DFT results

crystal, space group, case, method, remark, result
Ba3CS, P-1, -, r2SCAN meta-GGA, the magnetic order is undecided, largest atomic moment 0.19 μB; magnetisation 0.00 T; size of the spin polarisation at Fermi level 0.00 %; lead of parallel spins over the best other order -3 meV per magnetic atom
SrZr2O5, Pna21, -, r2SCAN meta-GGA, -, density 5.84 g/cm³; energy above competing phases 203 meV/atom; cohesive energy 6.87 eV/atom
Ba2CuBO5, C2/m, -, "the learned potential PET-MAD, at its own relaxed structure and not DFT's", -, "volume in a learned potential, at its own relaxed structure 15.23 Å³ per atom; formation energy in a learned potential, at its own relaxed structures -2.249 eV per atom; energy above rivals in a learned potential, at its own relaxed structures 186 meV per atom"
MnNiGa, I4mm, -, r2SCAN meta-GGA, -, formation energy -0.27 eV per atom
NaCdAs, P4/nmm, compare: structure, RPBE against the same structure relaxed again, -, energy in RPBE above the lower structure in its try's report 18 meV per atom
(102) NaSrNbVO6 surface, P2_1, -, r2SCAN meta-GGA, -, work function 4.31 eV
AgNbS2, P2_1/m, treated as non-magnetic, r2SCAN+rVV10, -, formation energy -0.88 eV per atom
(100) Ba3SrHf2Re2O12 surface, Pn-3m, -, r2SCAN meta-GGA, may be polar, surface energy 1.35 J/m²
(211) KFePdF6 surface, I4/mmm, -, r2SCAN+U, -, surface energy 0.59 J/m²
VNi3P3, Cmc2_1, -, r2SCAN+rVV10, -, volume 12.2 Å³ per atom
(001) LiFeCr4S8 surface, P-1, -, r2SCAN meta-GGA, may be polar, surface energy 0.75 J/m²
K2TiO2S, Cmcm, -, r2SCAN+rVV10, -, volume 18.6 Å³ per atom